First-principles data

* rhombohedral PdPbBr6 [R-3m, #166]: HSE06 calculated bandgap energy 0.80 eV
* cubic TiRhAgSn [F-43m, #216]: HISS volume per atom 16.4 A^3/atom